DFT results

With MACE-MPA-0+D3(BJ) (machine-learned potential), we obtain for willemite-II trisilicon tetranitride (I-43d, No. 220) a structural energy difference relative to the P31c form of 85.64 meV/atom.